FeCo2Ga (Fm-3m) (+2.4% biaxial strain in the (001) plane) was studied in r2SCAN meta-GGA, where its min. optical phonon freq. at Γ (imag. as negative) equals 208.1 cm^-1. MoVSe4 (P-6m2) was studied in r2SCAN+rVV10, where its formation enthalpy equals -0.8 eV/atom. Within DFT (PBEsol), AgGa2AsTe2 (No. 119) (remark: without LO-TO splitting) is found to have a highest-frequency Γ mode without LO–TO splitting of 243 cm^-1. Within PBEsol0, Mg4Te3Se (No. 221) (remark: doubtful: it includes the strain energy of another functional's geometry) is found to have an alloy formation enthalpy from the Fm-3m parent compounds MgSe and MgTe of 40.61 meV/atom.